Calculated properties

DFT-PBEsol gives CuBe2BS4 (Pmn21) a static permittivity of 8.2.